Computed values

We ran r2SCAN on the (100) face of Co1 Ge1 Ni1 Si1 (space group P2$_1$) (film 4.5 angstroms in thickness) (remark: doubtful: it includes the strain energy of another functional's geometry) and found that its surface energy is 1.40 J/m2.
We ran r2SCAN on the (11-20) surface of HfMoN2 (space group P-6m2) (9.1 Å film) (remark: doubtful: it includes the strain energy of another functional's geometry) and found that its surface energy is 1.54 J/m2.
We ran optB88-vdW on the (0001) surface of α-Ti (space group P63/mmc) (15.8 Å film) (remark: doubtful: it includes the strain energy of another functional's geometry) and found that its surface energy is 2.13 J/m2. Experimentally, Ti (P63/mmc) has a mean surface energy of 1.7 J/m².
When the (11-20) face of CuPt-ordered In$_2$PAs (space group R3m) (film 10.6 angstroms in thickness) is calculated with PET-MAD-S 1.6 (machine-learned potential), the surface energy is 0.64 J/m2.
We ran PBEsol on the (110) surface of GaSnTe2 (space group P4/mmm) (9.1 Å film) and found that its surface energy is 0.24 J/m2.
We ran r2SCAN on the (100) face of zirconium germanate (space group I-4m2) (film 7.6 angstroms in thickness) (remark: doubtful: it includes the strain energy of another functional's geometry) and found that its surface energy is 0.97 J/m2.
We ran MACE-MPA-0+D3(BJ) (machine-learned potential) on the (100) surface of MgGeO3 (space group C2/m) (12.4 Å film) and found that its surface energy is 0.59 J/m2.
When the (001) face of strontium hafnate (space group Pnma) (film 5.7 angstroms in thickness) is calculated with PBE (remark: doubtful: it includes the strain energy of another functional's geometry), the surface energy is 1.13 J/m2.
When the (100) face of beta-lithium gallate (film 8.1 angstroms in thickness) is calculated with PW91 (remark: doubtful: it includes the strain energy of another functional's geometry), the surface energy is 1.40 J/m2.
We ran MACE-MPA-0 (machine-learned potential) on the (11-20) face of Al1 I1 Li1 P1 (space group R3m) (film 6.3 angstroms in thickness) (remark: doubtful: the cells may differ in a second way, such as a distortion that only some of them made, so their differences needn't come from the stated change) and found that its surface energy is -0.16 J/m2.
We ran SevenNet-0 (machine-learned potential) on the (110) surface of B2 MgY (space group Pm-3m) (8.1 Å film) and found that its surface energy is 0.61 J/m2.
When the (11-20) face of Cd1 S2 Zn1 (space group R3m) (film 4.0 angstroms in thickness) is calculated with PBE, the surface energy is 0.26 J/m2.
We ran rev-vdW-DF2 on the (100) face of Al1 As2 Ga2 N1 (space group I-4m2) (film 5.7 angstroms in thickness) and found that its surface energy is 0.83 J/m2.
We ran PW91 on the (110) face of niobium (film 9.4 angstroms in thickness) (remark: doubtful: it includes the strain energy of another functional's geometry) and found that its surface energy is 2.03 J/m2. In experiments on Nb (Im-3m), the mean surface energy is 2.21 J/m² (at melting point, in vacuum, zero creep).
We ran MACE-MPA-0 (machine-learned potential) on the (110) face of C3 Nb1 Ta1 Ti1 (space group I4mm) (film 6.6 angstroms in thickness) and found that its surface energy is 1.96 J/m2.
When the (110) surface of NaBi (space group P4/mmm) (9.6 Å film) is calculated with PBEsol, the surface energy is 0.33 J/m2.